First-principles data

Within MN12-SX, monoclinic potassium lead iodide (K2PbI4) in C2/m, #12 (using the Rb2PbI4 cell parameters) is found to have a calculated band gap of 3.20 eV. Within HSE, zinc-blende OZn (biaxial ε_∥ = -1.6%, (110) plane) is found to have a calculated band gap of 2.23 eV. In the lab, unstrained OZn (zinc blende, F-43m) shows a band gap of 3.27 eV. tetragonal GeSi2 in I41/amd, #141 (biaxial ε_∥ = +1.6%, (001) plane) was studied in HSE, where its calculated band gap equals 0.81 eV. Within GAM, rhombohedral As2Ga3In2Sb3 in R3m, #160 (biaxial ε_∥ = +1%, (10-10) plane) is found to have a calculated band gap of 0.00 eV. Within HSE, monoclinic Br3ClH3I2Li3 in Cm, #8 (biaxial ε_∥ = +0.5%, (001) plane) is found to have a calculated band gap of 5.13 eV. Within HSE, orthorhombic intermetallic TaW5 in Cmmm, #65 (under uniaxial strain of -1.2% in the [001] direction) is found to have a calculated band gap of 0.00 eV. Within LAK, cubic BaMoO3 (under uniaxial strain of -2% in the [111] direction) is found to have a calculated band gap of 0.00 eV. Within HSE12, orthorhombic magnesium tantalum nitride (Mg3TaN3) in Cmcm, #63 (biaxially strained by +2% in the (100) plane, cell otherwise fixed) is found to have a calculated band gap of 0.29 eV. Within GGA-PBEsol, cubic magnesium nickel antimonide (MgNi4Sb) in F-43m, #216 is found to have a calculated band gap of 0.00 eV. Hf4RhCd in P4/mmm was studied in r²SCAN, where its calculated band gap equals 0.00 eV. orthorhombic indium sulfide (InS) in Pnnm, #58 was studied in WC, where its calculated band gap equals 1.33 eV. In experiments on it, the band gap is 2.07 eV (β, orthorhombic, indirect). Within HSE, Zr3PdPt2Zn3In3 in Imm2 (at 20 GPa) is found to have a calculated band gap of 0.00 eV.